Relaxed structures from a DFT study of these cases:
- a Si dangling bond (backed by three Si) with added OH near the interface of Si2N2O on Si(001)
- a Si dangling bond (backed by three Si) near the interface of Si2N2O on Si(001)

They can include metastable forms and reference structures, such as a clean host or a free molecule. Learned potentials proposed many of the starting structures, and made any amorphous part.

A periodic cell (H8N50O26Si161), relaxed in r2SCAN:
245
Lattice="11.5491 0 0 0 11.5491 0 -0.0578 0.2343 28.0609" pbc="T T T"
O 7.287 7.464 0.067
N 11.321 0.208 0.16
N 3.513 3.364 0.351
Si 9.523 3.877 0.712
Si 6.528 11.495 0.685
Si 5.818 7.605 0.83
Si 1.379 0.386 0.877
Si 5.112 3.711 0.926
Si 9.694 0.106 0.978
Si 10.713 7.772 1.015
Si 2.098 4.054 1.145
Si 1.569 7.802 1.094
Si 9.675 5.857 2.032
Si 5.821 1.819 2.111
Si 5.963 9.626 2.071
Si 1.962 9.897 2.094
Si 5.614 5.708 2.199
Si 9.783 9.649 2.182
Si 9.534 2.056 2.266
Si 1.685 2.118 2.416
Si 2.022 5.953 2.45
Si 7.687 5.82 3.423
Si 3.95 9.788 3.414
Si 3.821 1.922 3.493
Si 7.805 9.592 3.524
Si 7.631 1.988 3.596
Si 11.514 5.791 3.594
Si 0.105 9.762 3.599
Si 11.374 2.052 3.746
Si 3.91 5.911 3.759
Si 3.86 0.064 4.911
Si 3.868 3.864 4.905
Si 7.702 3.944 4.889
Si 7.71 7.702 4.899
Si 0.01 7.782 4.912
Si 3.898 7.91 4.932
Si 7.72 11.563 4.888
Si 11.513 0.082 5.01
Si 11.488 3.96 5.05
Si 1.936 0.072 6.292
Si 5.793 0.064 6.263
Si 1.942 3.901 6.275
Si 5.783 3.935 6.263
Si 9.558 3.943 6.342
Si 1.946 7.794 6.274
Si 5.803 7.811 6.305
Si 9.625 7.757 6.291
Si 9.585 11.599 6.333
Si 1.93 1.999 7.649
Si 5.798 2.01 7.619
Si 1.952 5.834 7.613
Si 5.757 5.848 7.64
Si 9.592 2 7.666
Si 9.602 5.85 7.69
Si 1.914 9.705 7.659
Si 5.787 9.729 7.671
Si 9.592 9.681 7.684
Si -0.009 2.004 8.996
Si 3.864 2.026 8.984
Si 7.68 2.013 9.03
Si 0.024 5.808 8.983
Si 3.838 5.825 9.012
Si 7.667 5.843 9.034
Si -0.006 9.696 9.021
Si 3.847 9.72 9.02
Si 7.678 9.727 9.063
Si 0.014 7.728 10.324
Si 3.836 7.76 10.333
Si -0.008 0.099 10.363
Si 3.85 0.134 10.363
Si 7.677 0.124 10.418
Si 0.004 3.904 10.396
Si 3.829 3.908 10.411
Si 7.676 3.912 10.421
Si 7.656 7.771 10.368
Si 9.626 7.734 11.643
Si 9.629 0.111 11.734
Si 1.923 0.173 11.718
Si 5.728 7.733 11.714
Si 1.926 7.766 11.694
Si 5.737 0.135 11.775
Si 1.904 3.904 11.811
Si 5.741 3.888 11.792
Si 9.626 3.901 11.768
Si 1.909 9.753 12.95
Si 5.697 9.685 12.991
Si 9.633 9.662 12.952
Si 5.751 5.821 13.118
Si 1.926 5.877 13.113
Si 9.585 5.865 13.065
Si 9.666 1.988 13.181
Si 1.894 2.004 13.259
Si 5.724 2.018 13.257
Si 7.672 9.55 14.205
Si 3.769 9.712 14.341
Si 0.008 9.836 14.282
Si 11.502 5.998 14.396
Si 7.739 1.946 14.525
Si 3.851 5.807 14.51
Si 7.682 5.779 14.47
Si -0.026 2.049 14.696
Si 3.788 1.993 14.709
Si 7.655 11.377 15.591
Si 3.767 7.813 15.712
Si 7.601 7.754 15.728
Si -0.014 8.008 15.668
Si 7.821 3.89 15.905
Si 0.002 4.196 15.859
Si 3.787 11.453 15.919
Si 11.437 11.504 15.945
Si 3.797 4.01 16.087
Si 9.56 8.23 16.902
Si 5.84 10.696 16.89
Si 5.644 8.181 17.044
Si 1.853 7.876 17.092
Si 5.886 3.665 17.213
Si 9.36 11.131 17.163
Si 9.734 4.426 17.327
Si 1.792 4.65 17.345
Si 1.815 11.116 17.276
O 9.276 1.015 18.005
N 1.675 6.313 18.036
N 1.903 9.454 17.991
N 9.096 9.6 18.041
N 6.065 2.194 18.255
H 10.077 3.357 18.289
O 5.292 7.26 18.396
O 1.489 3.51 18.508
Si 9.766 6.595 18.463
N 1.899 0.659 18.633
N 6.293 4.692 18.602
Si 6.134 0.496 18.722
N 8.25 7.169 19.068
Si 1.709 2.214 19.449
Si 5.475 5.972 19.391
Si 8.833 1.468 19.487
Si 6.623 3.269 19.496
Si 8.283 8.86 19.46
N 4.838 11.209 19.599
Si 3.296 0.337 19.73
Si 1.099 6.572 19.692
N 11.005 7.065 19.651
Si 1.651 9.46 19.699
N 7.476 0.488 19.871
H 7.874 6.682 19.877
O 6.794 9.387 19.909
N 3.355 2.041 19.979
N 8.225 3.028 19.96
N 4.085 5.13 19.974
O 0.07 9.674 20.028
N 2.087 7.915 20.35
O 10.106 1.185 20.449
N 2.515 10.622 20.634
Si 4.096 3.413 20.655
Si 10.829 8.427 20.721
Si 5.488 9.996 20.739
O 5.691 3.125 20.836
N 1.315 5.335 20.793
O 6.267 6.483 20.767
N 9.209 8.818 20.925
N 0.782 2.52 20.965
Si 2.99 5.475 21.237
N 4.707 8.579 21.427
Si 7.454 0.353 21.586
Si 10.821 2.088 21.598
Si 8.407 3.288 21.676
O 10.018 3.514 21.797
Si 1.31 3.947 21.812
Si 3.063 8.103 21.826
N 3.024 3.876 21.851
N 6.003 11.116 21.984
H 7.657 4.458 22.106
Si 5.896 7.42 22.071
O 11.492 8.237 22.202
Si 2.386 10.736 22.313
N 8.676 10.999 22.333
N 8.008 1.79 22.481
N 3.069 6.561 22.517
Si 8.634 9.312 22.455
N 7.146 8.464 22.713
O 1.029 11.408 22.828
O 3.587 11.658 22.793
N 2.528 9.204 23.008
Si 5.118 0.258 23.246
N 10.725 1.434 23.219
H 6.038 2.482 23.349
Si 9.108 0.737 23.396
N 5.17 1.965 23.372
N 5.42 6.308 23.361
N 0.833 4.375 23.499
H 6.764 8.758 23.614
O 7.969 6.048 23.842
Si 11.048 8.154 23.755
Si 0.786 1.069 23.881
N 2.167 2.11 23.948
N 9.659 9.162 23.902
Si 3.815 5.951 24.008
N 10.533 6.572 24.006
Si 3.882 2.567 24.269
N 3.55 4.246 24.35
Si 11.38 5.226 24.538
Si 1.944 3.685 24.61
Si 6.524 5.973 24.562
Si 2.199 9.358 24.683
Si 9.201 5.937 24.833
H 1.974 10.769 24.869
N 5.399 11.317 24.855
N 8.493 11.598 24.907
N 9.931 4.383 25.038
N 0.735 8.421 24.958
O 6.581 4.495 25.238
H 5.149 10.392 25.189
Si 9.121 10.057 25.253
O 0.538 0.67 25.443
N 3.426 6.656 25.427
O 6.416 7.171 25.673
O 3.376 9.222 25.812
N 4.102 2.068 25.954
Si 5.394 0.973 26.08
N 0.52 5.781 26.071
O 8.072 9.197 26.149
N 6.839 1.967 26.152
N 9.785 1.738 26.317
N 1.646 3.404 26.295
O 8.845 6.652 26.258
O 10.352 10.469 26.299
Si 8.235 1.008 26.376
Si 9.798 3.439 26.444
Si 0.695 7.441 26.368
Si 10.959 0.486 26.542
Si 6.889 3.64 26.599
Si 7.642 7.698 26.573
Si 3.464 7.771 26.601
H 10.702 9.105 26.961
Si 2.927 2.518 27.108
Si 0.797 4.535 27.277
O 10.828 8.139 27.266
N 8.396 3.867 27.364
N 1.925 7.754 27.49
O 5.422 11.681 27.485
O 5.814 4.251 27.6
O 2.337 1.111 27.742
N 10.829 3.925 27.72
O 4.589 7.919 27.774
N 8.132 0.304 28.008

A periodic cell (H8N50O26Si161), relaxed in r2SCAN:
245
Lattice="11.5491 0 0 0 11.5491 0 -0.0578 0.2343 28.0609" pbc="T T T"
O 7.357 7.499 0.085
N 11.321 0.195 0.158
N 3.496 3.323 0.358
Si 9.488 3.901 0.715
Si 6.531 11.479 0.669
Si 1.379 0.318 0.888
Si 5.095 3.696 0.923
Si 5.896 7.632 0.852
Si 9.693 0.083 0.986
Si 1.42 7.746 0.961
Si 10.538 7.801 1.047
Si 2.072 4.014 1.14
Si 5.813 1.806 2.102
Si 9.623 5.86 2.075
Si 5.967 9.64 2.097
Si 1.917 9.807 2.053
Si 9.525 2.053 2.246
Si 5.594 5.709 2.179
Si 9.756 9.67 2.282
Si 1.666 2.075 2.408
Si 1.955 5.955 2.39
Si 7.649 5.81 3.445
Si 3.912 9.762 3.388
Si 3.806 1.911 3.482
Si 7.623 1.985 3.588
Si 11.483 5.776 3.595
Si 7.781 9.62 3.581
Si 0.105 9.754 3.627
Si 11.357 2.039 3.741
Si 3.854 5.917 3.706
Si 3.834 0.048 4.892
Si 3.843 3.87 4.875
Si 7.673 3.934 4.894
Si 7.683 7.7 4.913
Si -0.01 7.766 4.918
Si 3.873 7.894 4.917
Si 7.694 11.583 4.917
Si 11.515 0.079 5.021
Si 11.476 3.947 5.046
Si 1.93 0.075 6.3
Si 5.759 0.065 6.265
Si 1.93 3.894 6.268
Si 5.749 3.93 6.255
Si 9.542 3.934 6.335
Si 9.606 7.748 6.296
Si 1.929 7.784 6.273
Si 5.772 7.8 6.304
Si 9.578 11.595 6.337
Si 5.765 2.009 7.619
Si 1.941 5.825 7.61
Si 5.736 5.838 7.638
Si 1.924 2 7.654
Si 9.581 1.995 7.667
Si 9.587 5.839 7.688
Si 1.9 9.699 7.656
Si 5.764 9.723 7.666
Si 9.577 9.674 7.684
Si -0.019 2.001 8.996
Si 3.848 2.025 8.997
Si 7.66 2.007 9.019
Si 0.011 5.8 8.98
Si 3.823 5.816 9.013
Si 7.65 5.833 9.027
Si -0.019 9.691 9.019
Si 3.83 9.715 9.021
Si 7.659 9.721 9.056
Si 0.004 7.721 10.319
Si 3.824 7.754 10.331
Si -0.018 0.094 10.362
Si 3.836 0.127 10.366
Si 7.661 0.118 10.41
Si -0.006 3.9 10.397
Si 3.817 3.906 10.419
Si 7.662 3.904 10.415
Si 7.643 7.764 10.358
Si 9.613 7.728 11.634
Si 9.615 0.106 11.727
Si 1.911 0.165 11.721
Si 5.719 7.725 11.708
Si 1.916 7.759 11.691
Si 5.727 0.129 11.773
Si 1.892 3.9 11.815
Si 5.733 3.883 11.793
Si 9.612 3.895 11.763
Si 9.624 9.655 12.945
Si 1.903 9.743 12.95
Si 5.692 9.677 12.985
Si 5.745 5.816 13.116
Si 1.919 5.874 13.113
Si 9.573 5.861 13.058
Si 9.655 1.983 13.177
Si 1.887 1.998 13.26
Si 5.718 2.012 13.255
Si 7.665 9.542 14.201
Si 3.769 9.701 14.336
Si -0.002 9.827 14.277
Si 11.491 5.994 14.387
Si 7.732 1.941 14.526
Si 3.847 5.805 14.508
Si 7.676 5.777 14.469
Si 3.786 1.989 14.706
Si 11.514 2.042 14.69
Si 7.655 11.368 15.587
Si 7.594 7.75 15.73
Si 3.772 7.807 15.717
Si -0.024 7.999 15.664
Si -0.004 4.192 15.847
Si 7.817 3.889 15.904
Si 3.791 11.445 15.907
Si 11.434 11.496 15.937
Si 3.8 4.007 16.082
Si 9.553 8.222 16.903
Si 5.841 10.694 16.888
Si 1.85 7.871 17.08
Si 5.645 8.179 17.059
Si 5.887 3.676 17.219
Si 9.36 11.121 17.159
Si 9.734 4.419 17.321
Si 1.793 4.649 17.324
Si 1.821 11.111 17.254
O 9.281 1.012 17.991
N 1.683 6.308 18.026
N 1.899 9.451 17.977
N 9.096 9.592 18.045
N 6.073 2.199 18.254
H 10.081 3.35 18.282
O 5.309 7.273 18.429
O 1.486 3.511 18.488
Si 9.762 6.583 18.459
N 1.923 0.666 18.599
N 6.296 4.7 18.618
Si 6.146 0.501 18.714
N 8.251 7.155 19.085
Si 1.72 2.211 19.416
Si 5.491 5.982 19.421
Si 8.842 1.465 19.473
Si 6.632 3.269 19.496
Si 8.291 8.852 19.468
N 11.012 7.048 19.639
N 4.848 11.215 19.594
Si 3.308 0.348 19.706
Si 1.107 6.558 19.679
Si 1.649 9.459 19.682
N 7.49 0.484 19.862
H 7.904 6.677 19.912
O 6.807 9.389 19.926
N 3.365 2.056 19.962
N 8.234 3.023 19.951
N 4.098 5.141 19.996
O 0.071 9.659 20.028
N 2.098 7.914 20.335
O 10.117 1.176 20.433
N 2.512 10.634 20.602
Si 4.109 3.417 20.661
Si 10.839 8.403 20.717
Si 5.5 10.014 20.74
O 5.703 3.123 20.838
N 1.329 5.315 20.779
O 6.26 6.479 20.827
N 0.801 2.493 20.934
N 9.22 8.796 20.93
Si 2.988 5.476 21.243
N 4.715 8.594 21.428
Si 7.478 0.346 21.578
Si 10.836 2.076 21.579
Si 8.423 3.278 21.665
O 10.036 3.505 21.772
Si 1.331 3.906 21.785
Si 3.063 8.132 21.805
N 3.048 3.881 21.876
N 6.012 11.143 21.978
H 7.682 4.452 22.1
Si 5.895 7.455 22.105
O -0.036 8.185 22.183
Si 2.408 10.781 22.277
N 8.698 10.989 22.325
N 8.024 1.784 22.472
N 3.034 6.586 22.518
Si 8.669 9.302 22.463
N 7.157 8.48 22.74
O 3.597 11.733 22.724
O 1.058 11.428 22.835
N 2.576 9.261 22.984
Si 5.12 0.327 23.213
N 10.739 1.433 23.204
Si 9.122 0.733 23.39
N 5.155 2.04 23.378
H 6.033 2.539 23.41
N 0.794 4.271 23.435
N 5.358 6.396 23.463
H 6.794 8.792 23.642
Si 11.079 8.073 23.744
O 7.912 6.042 23.82
Si 0.798 1.092 23.879
N 10.504 6.499 23.941
N 9.722 9.139 23.89
N 2.184 2.132 23.956
Si 3.754 5.983 23.995
Si 3.86 2.612 24.296
N 3.481 4.321 24.444
Si 11.301 5.106 24.425
Si 6.507 5.98 24.61
Si 2.18 9.361 24.641
Si 1.875 3.686 24.671
Si 9.168 5.91 24.788
N 0.857 8.225 24.849
N 5.397 11.357 24.809
H 1.77 10.7 24.94
N 8.5 11.59 24.887
N 9.858 4.333 24.995
H 5.237 10.405 25.11
O 6.538 4.479 25.23
Si 9.158 10.048 25.232
O 0.548 0.716 25.442
N 3.182 6.793 25.413
O 3.436 9.303 25.742
O 6.406 7.138 25.759
N 0.656 5.534 25.874
Si 1.483 6.995 25.891
N 4.112 2.073 25.963
O 8.031 9.188 26.035
Si 5.402 0.971 26.066
N 6.845 1.957 26.145
O 8.816 6.584 26.212
O 10.377 10.504 26.248
N 9.778 1.74 26.325
N 1.62 3.24 26.338
Si 8.24 0.986 26.367
Si 9.747 3.437 26.438
Si 10.964 0.496 26.536
Si 6.862 3.627 26.598
Si 7.701 7.703 26.585
Si 3.536 7.948 26.653
Si 2.931 2.43 27.141
H 10.481 9.114 27.178
Si 0.786 4.422 27.258
N 8.357 3.871 27.368
N 1.975 7.678 27.408
O 10.191 8.236 27.498
O 5.436 11.651 27.455
O 5.77 4.241 27.58
N 10.776 3.979 27.688
O 4.703 8.025 27.736
O 2.395 1.006 27.78
N 8.134 0.275 27.998

A periodic cell (H8N50O26Si161), relaxed in r2SCAN:
245
Lattice="11.5491 0 0 0 11.5491 0 -0.0578 0.2343 28.0609" pbc="T T T"
O 7.351 7.463 0.07
N 11.328 0.236 0.163
N 3.5 3.337 0.361
Si 9.491 3.898 0.726
Si 6.539 11.484 0.669
Si 1.383 0.338 0.886
Si 5.101 3.7 0.924
Si 5.899 7.624 0.857
Si 9.703 0.092 0.976
Si 1.44 7.763 0.964
Si 10.565 7.786 1.038
Si 2.076 4.021 1.148
Si 1.929 9.822 2.05
Si 5.819 1.808 2.103
Si 9.641 5.855 2.103
Si 5.977 9.639 2.092
Si 5.604 5.706 2.188
Si 9.766 9.664 2.238
Si 9.528 2.049 2.252
Si 1.677 2.082 2.415
Si 1.965 5.965 2.393
Si 3.922 9.762 3.386
Si 3.816 1.913 3.487
Si 7.659 5.805 3.455
Si 7.628 1.984 3.593
Si 11.501 5.767 3.609
Si 7.799 9.612 3.565
Si 0.105 9.744 3.61
Si 11.365 2.037 3.744
Si 3.862 5.914 3.712
Si 3.844 0.045 4.892
Si 3.852 3.868 4.882
Si 7.679 3.929 4.903
Si 7.693 7.7 4.913
Si -0.002 7.764 4.918
Si 3.881 7.895 4.918
Si 7.705 11.574 4.91
Si 11.517 0.069 5.011
Si 11.488 3.939 5.056
Si 1.934 0.067 6.294
Si 5.769 0.059 6.263
Si 1.94 3.888 6.276
Si 5.757 3.927 6.262
Si 9.551 3.931 6.34
Si 9.615 7.747 6.297
Si 1.937 7.783 6.273
Si 5.781 7.801 6.304
Si 9.585 11.592 6.335
Si 5.773 2.003 7.621
Si 1.947 5.824 7.612
Si 5.744 5.839 7.64
Si 1.931 1.99 7.655
Si 9.588 1.991 7.669
Si 9.594 5.838 7.691
Si 1.907 9.696 7.657
Si 5.771 9.721 7.669
Si 9.584 9.672 7.686
Si -0.012 1.997 8.998
Si 3.855 2.018 8.998
Si 7.667 2.003 9.022
Si 0.018 5.799 8.982
Si 3.83 5.815 9.016
Si 7.657 5.832 9.03
Si -0.012 9.689 9.021
Si 3.837 9.713 9.023
Si 7.666 9.719 9.059
Si 0.01 7.72 10.322
Si 3.83 7.752 10.334
Si -0.012 0.091 10.365
Si 3.843 0.123 10.37
Si 7.667 0.116 10.413
Si 0 3.897 10.399
Si 3.823 3.902 10.418
Si 7.668 3.902 10.417
Si 7.649 7.762 10.362
Si 9.619 7.727 11.638
Si 9.62 0.105 11.731
Si 1.917 0.163 11.725
Si 5.724 7.724 11.712
Si 1.921 7.758 11.695
Si 5.733 0.127 11.777
Si 1.898 3.898 11.816
Si 5.738 3.881 11.794
Si 9.618 3.893 11.765
Si 9.629 9.654 12.949
Si 1.908 9.742 12.954
Si 5.697 9.675 12.989
Si 5.749 5.814 13.119
Si 1.924 5.872 13.116
Si 9.578 5.859 13.061
Si 9.66 1.982 13.18
Si 1.891 1.997 13.263
Si 5.723 2.011 13.258
Si 7.67 9.541 14.206
Si 3.773 9.7 14.34
Si 0.002 9.826 14.28
Si 11.495 5.992 14.391
Si 7.736 1.939 14.53
Si 3.851 5.803 14.512
Si 7.68 5.775 14.473
Si -0.031 2.041 14.693
Si 3.79 1.988 14.71
Si 7.659 11.367 15.593
Si 7.598 7.749 15.734
Si 3.774 7.807 15.721
Si -0.022 7.998 15.667
Si 7.82 3.888 15.908
Si -0.001 4.191 15.851
Si 3.795 11.445 15.911
Si 11.436 11.495 15.94
Si 3.803 4.006 16.088
Si 9.556 8.222 16.908
Si 5.845 10.694 16.893
Si 1.851 7.872 17.083
Si 5.648 8.179 17.061
Si 5.891 3.673 17.225
Si 9.364 11.118 17.167
Si 9.736 4.418 17.326
Si 1.794 4.649 17.329
Si 1.822 11.113 17.257
O 9.286 1.009 17.998
N 1.682 6.309 18.03
N 1.897 9.453 17.98
N 9.098 9.589 18.054
N 6.077 2.197 18.261
H 10.081 3.35 18.288
O 5.312 7.272 18.431
O 1.485 3.515 18.497
Si 9.762 6.582 18.463
N 1.924 0.67 18.602
N 6.299 4.697 18.623
Si 6.15 0.498 18.722
N 8.252 7.153 19.09
Si 1.72 2.213 19.423
Si 5.494 5.982 19.423
Si 8.846 1.461 19.481
Si 6.634 3.267 19.503
Si 8.291 8.848 19.478
N 11.011 7.05 19.644
N 4.85 11.217 19.602
Si 3.309 0.35 19.709
Si 1.105 6.561 19.682
Si 1.644 9.462 19.683
N 7.494 0.479 19.869
H 7.908 6.673 19.916
O 6.806 9.387 19.927
N 3.365 2.058 19.967
N 8.236 3.018 19.96
N 4.098 5.145 20
O 0.066 9.661 20.03
N 2.095 7.917 20.338
O 10.12 1.173 20.441
N 2.509 10.636 20.602
Si 4.109 3.42 20.665
Si 10.836 8.405 20.723
Si 5.502 10.012 20.744
O 5.702 3.125 20.843
N 1.325 5.318 20.783
O 6.265 6.479 20.828
N 0.8 2.495 20.944
N 9.216 8.786 20.945
Si 2.985 5.48 21.243
N 4.714 8.592 21.428
Si 7.487 0.337 21.586
Si 10.837 2.071 21.591
Si 8.424 3.267 21.675
O 10.036 3.5 21.785
Si 1.327 3.912 21.791
Si 3.06 8.135 21.807
N 3.045 3.886 21.877
N 6.02 11.135 21.985
H 7.677 4.438 22.108
Si 5.894 7.455 22.103
O -0.033 8.194 22.188
Si 2.411 10.785 22.276
N 8.708 10.981 22.333
N 8.029 1.774 22.482
N 3.022 6.589 22.52
Si 8.672 9.297 22.484
O 3.604 0.19 22.709
N 7.15 8.484 22.747
O 1.063 11.426 22.843
N 2.583 9.268 22.986
Si 5.123 0.325 23.214
N 10.742 1.426 23.214
Si 9.125 0.72 23.407
N 5.167 2.037 23.378
H 6.048 2.532 23.409
N 5.347 6.384 23.447
N 0.802 4.282 23.453
H 6.757 8.84 23.62
Si 11.085 8.078 23.749
O 7.897 6.032 23.79
Si 0.804 1.089 23.888
N 10.506 6.499 23.933
N 9.724 9.131 23.913
N 2.197 2.125 23.952
Si 3.746 5.981 23.991
Si 3.875 2.611 24.296
N 3.492 4.316 24.436
Si 11.309 5.116 24.447
Si 6.494 5.965 24.588
Si 2.186 9.362 24.643
Si 1.89 3.671 24.659
Si 9.159 5.895 24.741
N 0.87 8.219 24.842
N 5.385 11.357 24.813
N 8.497 11.572 24.897
N 9.857 4.337 24.995
H 1.776 10.699 24.959
H 5.204 10.41 25.119
O 6.548 4.475 25.227
Si 9.192 10.04 25.279
N 3.181 6.778 25.42
O 0.57 0.74 25.457
O 6.384 7.131 25.731
O 3.454 9.29 25.73
N 0.611 5.575 25.916
Si 1.487 7.006 25.901
N 4.121 2.083 25.966
Si 5.406 0.973 26.069
N 6.851 1.957 26.145
O 8.033 9.188 26.056
O 8.797 6.597 26.169
N 9.781 1.746 26.318
N 1.631 3.272 26.332
O 10.396 10.53 26.261
Si 8.247 0.982 26.363
Si 9.745 3.438 26.441
Si 10.972 0.497 26.538
Si 6.865 3.624 26.601
Si 7.655 7.709 26.563
Si 3.547 7.941 26.652
H 10.109 7.25 27.044
Si 2.937 2.449 27.14
Si 0.786 4.434 27.267
N 8.359 3.88 27.372
N 1.992 7.685 27.414
O 10.25 8.107 27.472
O 5.44 11.655 27.458
O 5.771 4.243 27.576
N 10.776 3.983 27.691
O 4.716 8.02 27.731
O 2.398 1.029 27.778
N 8.138 0.285 27.999

A periodic cell (H8N50O26Si161), relaxed in HSE06:
245
Lattice="11.5491 0 0 0 11.5491 0 -0.0578 0.2343 28.0609" pbc="T T T"
O 7.347 7.506 0.079
N 11.327 0.188 0.159
N 3.507 3.312 0.371
Si 9.506 3.901 0.726
Si 6.544 11.491 0.675
Si 5.891 7.634 0.849
Si 1.383 0.313 0.892
Si 5.1 3.686 0.944
Si 9.703 0.087 0.986
Si 1.415 7.738 0.959
Si 2.084 4.005 1.145
Si 10.531 7.805 1.073
Si 5.822 1.802 2.125
Si 9.628 5.857 2.094
Si 5.971 9.644 2.097
Si 1.915 9.8 2.058
Si 5.596 5.712 2.187
Si 9.537 2.052 2.254
Si 9.762 9.681 2.3
Si 1.674 2.069 2.413
Si 1.957 5.951 2.392
Si 3.915 9.762 3.389
Si 3.811 1.907 3.491
Si 7.65 5.81 3.454
Si 7.636 1.986 3.601
Si 11.49 5.774 3.604
Si 7.782 9.622 3.588
Si 0.112 9.754 3.638
Si 3.856 5.919 3.712
Si 11.367 2.038 3.751
Si 3.837 0.044 4.9
Si 3.847 3.869 4.878
Si 7.678 3.935 4.905
Si 7.686 7.7 4.92
Si -0.006 7.764 4.925
Si 3.875 7.897 4.922
Si 7.7 11.582 4.925
Si 11.523 0.079 5.031
Si 11.483 3.946 5.055
Si 1.935 0.074 6.31
Si 5.763 0.064 6.271
Si 1.937 3.893 6.274
Si 5.752 3.929 6.26
Si 9.548 3.934 6.343
Si 9.61 7.747 6.301
Si 1.933 7.785 6.278
Si 5.774 7.8 6.309
Si 9.583 11.594 6.343
Si 5.768 2.008 7.624
Si 1.946 5.825 7.615
Si 5.739 5.838 7.642
Si 1.93 1.999 7.661
Si 9.586 1.994 7.672
Si 9.591 5.839 7.694
Si 1.904 9.697 7.662
Si 5.768 9.722 7.671
Si 9.581 9.673 7.69
Si -0.015 2.001 9.001
Si 3.852 2.025 9.003
Si 7.664 2.006 9.023
Si 0.016 5.799 8.984
Si 3.827 5.815 9.018
Si 7.654 5.832 9.032
Si -0.015 9.689 9.024
Si 3.834 9.714 9.025
Si 7.663 9.72 9.06
Si 0.008 7.72 10.323
Si 3.828 7.753 10.334
Si -0.015 0.093 10.366
Si 3.84 0.126 10.37
Si 7.664 0.117 10.414
Si -0.002 3.899 10.401
Si 3.82 3.905 10.424
Si 7.665 3.902 10.419
Si 7.647 7.763 10.362
Si 9.617 7.726 11.637
Si 9.618 0.105 11.731
Si 1.915 0.163 11.724
Si 5.722 7.726 11.71
Si 1.919 7.757 11.695
Si 5.73 0.129 11.776
Si 1.895 3.898 11.819
Si 5.736 3.882 11.796
Si 9.616 3.893 11.767
Si 9.629 9.653 12.948
Si 1.907 9.741 12.952
Si 5.695 9.677 12.988
Si 5.747 5.818 13.115
Si 1.922 5.872 13.116
Si 9.577 5.86 13.06
Si 9.659 1.981 13.18
Si 1.889 1.994 13.262
Si 5.72 2.011 13.257
Si 7.669 9.543 14.201
Si 3.772 9.697 14.339
Si 0.003 9.825 14.279
Si 11.494 5.993 14.391
Si 7.733 1.942 14.526
Si 3.851 5.803 14.508
Si 7.676 5.78 14.466
Si 3.788 1.983 14.707
Si 11.517 2.038 14.693
Si 7.656 11.367 15.588
Si 3.772 7.804 15.721
Si 7.597 7.753 15.728
Si -0.022 7.999 15.668
Si -0.002 4.19 15.848
Si 7.813 3.893 15.899
Si 3.793 11.438 15.91
Si 11.439 11.49 15.942
Si 3.802 4.003 16.079
Si 9.551 8.227 16.905
Si 5.844 10.686 16.89
Si 1.851 7.865 17.086
Si 5.649 8.172 17.057
Si 5.889 3.667 17.223
Si 9.362 11.119 17.159
Si 9.728 4.428 17.31
Si 1.796 4.643 17.325
Si 1.827 11.101 17.264
O 9.285 1.002 17.999
N 1.686 6.301 18.027
N 1.904 9.444 17.984
N 9.1 9.593 18.041
N 6.077 2.191 18.254
H 10.052 3.357 18.272
O 5.322 7.255 18.419
O 1.499 3.495 18.48
Si 9.767 6.588 18.456
N 1.936 0.655 18.61
N 6.297 4.686 18.62
Si 6.15 0.495 18.718
N 8.259 7.163 19.081
Si 1.731 2.205 19.421
Si 5.496 5.972 19.419
Si 8.844 1.457 19.478
Si 6.634 3.256 19.498
Si 8.3 8.856 19.465
N 11.02 7.042 19.636
N 4.856 11.211 19.597
Si 3.316 0.34 19.713
Si 1.114 6.552 19.68
Si 1.66 9.45 19.689
N 7.49 0.483 19.867
N 8.239 3.016 19.949
H 7.898 6.684 19.9
O 6.818 9.394 19.928
N 3.37 2.048 19.97
N 4.104 5.129 19.996
O 0.087 9.649 20.04
N 2.107 7.903 20.337
O 10.118 1.173 20.436
N 2.531 10.621 20.612
Si 4.115 3.413 20.661
Si 10.846 8.393 20.716
Si 5.512 10.015 20.746
O 5.706 3.115 20.838
N 1.34 5.308 20.78
O 6.258 6.475 20.823
N 0.806 2.491 20.932
N 9.231 8.801 20.924
Si 2.995 5.472 21.241
N 4.726 8.594 21.431
Si 7.483 0.344 21.581
Si 10.841 2.072 21.579
Si 8.43 3.267 21.661
O 10.04 3.497 21.769
Si 1.339 3.899 21.789
Si 3.075 8.13 21.802
N 3.056 3.878 21.878
N 6.017 11.145 21.984
H 7.689 4.439 22.1
Si 5.9 7.449 22.103
O -0.043 8.161 22.184
Si 2.418 10.773 22.287
N 8.699 10.983 22.331
N 8.035 1.776 22.47
N 3.057 6.582 22.51
Si 8.676 9.298 22.459
N 7.168 8.47 22.732
O 1.075 11.436 22.833
O 3.607 11.713 22.752
N 2.573 9.248 22.985
Si 5.13 0.324 23.227
N 10.747 1.426 23.199
Si 9.133 0.729 23.388
N 5.156 2.035 23.39
H 6.029 2.542 23.405
N 0.797 4.266 23.434
N 5.369 6.396 23.469
H 6.811 8.773 23.637
Si 11.078 8.061 23.744
O 7.919 6.025 23.827
Si 0.806 1.094 23.879
N 9.729 9.138 23.886
N 2.184 2.14 23.963
Si 3.764 5.981 23.992
N 10.505 6.491 23.958
Si 3.857 2.611 24.301
N 3.484 4.322 24.446
Si 11.304 5.097 24.427
Si 6.517 5.988 24.621
Si 2.173 9.343 24.64
Si 1.878 3.696 24.682
Si 9.171 5.9 24.8
N 0.856 8.204 24.846
N 5.418 11.361 24.822
H 1.737 10.677 24.93
N 8.52 11.599 24.891
N 9.868 4.33 25.01
H 5.234 10.417 25.131
Si 9.168 10.052 25.228
O 6.544 4.499 25.265
O 0.549 0.706 25.437
N 3.187 6.799 25.406
O 3.42 9.303 25.749
O 6.42 7.159 25.752
N 0.687 5.505 25.861
Si 1.492 6.98 25.883
N 4.12 2.075 25.967
O 8.045 9.192 26.029
Si 5.419 0.985 26.069
N 6.863 1.967 26.149
O 8.814 6.583 26.216
N 9.792 1.74 26.337
N 1.633 3.229 26.345
O 10.382 10.498 26.252
Si 8.254 0.99 26.373
Si 10.97 0.488 26.537
Si 9.761 3.435 26.452
Si 6.879 3.631 26.616
Si 7.713 7.712 26.586
Si 3.529 7.948 26.655
Si 2.94 2.423 27.15
H 10.432 9.116 27.206
Si 0.802 4.41 27.261
N 8.376 3.868 27.384
N 1.971 7.662 27.406
O 10.144 8.246 27.537
O 5.452 11.676 27.464
O 5.794 4.221 27.614
N 10.791 3.983 27.697
O 4.691 8.018 27.74
O 2.401 1.003 27.791
N 8.144 0.283 28.004
